formula	symmetry	system	theory	remark	κL at 200 K [W m-1 K-1]	κL at 400 K [W m-1 K-1]	κL at 600 K [W m-1 K-1]
4H-SiC	P63mc	Ni on Si's site, 4H polytype, hexagonal (h) Si site, charge -1, 3 unpaired electrons, no free-carrier scattering, 1e20 defects/cm³, averaged over directions	HSE06 (partly with r2SCAN force constants) + T-matrix and Boltzmann transport	the same calculation in r2SCAN missed its lab check on dopants that give free carriers; the defect's scattering is probably a little low; leaves out scattering by the defect's spin or reorientation; from a small supercell, whose images affect the defect strongly	419	167	111